First-principles data

InGaZnO4 (P2/m), Ga on Zn's site next to a vacancy of In, with its cations ordered, on the In site with 6 O neighbours at a mean 2.19 Å, net spin 2 μB at charge 0 and 1 μB at charge -1 / DD-r2SCAN (remark: one charge is never the lowest (negative U); the same atoms are lower as another defect; such barriers missed their lab check, and real ones can be far lower) / Marcus barrier height for electron trapping at the defect with charge 0 0.28 eV / ΔEb for h⁺ capture (Marcus), initial charge state -1 0.00 eV
wurtzite aluminum nitride (#186), nickel incorporated on the aluminum sublattice (Ni_Al), charge -1, spin 1, about Cs symmetry, nucleus: N with 3 Al at 1.83 to 1.86 Å and 1 Ni at 2.01 Å, 2.01 Å from the atom with the most spin, mean of 2 alike / hybrid DFT (HSE06) / site-projected net spin of p character (PAW sphere) 0.035 electrons